HSE06 run on Si7C7F in No. 164 finished: theoretical least direct gap = 3.79 eV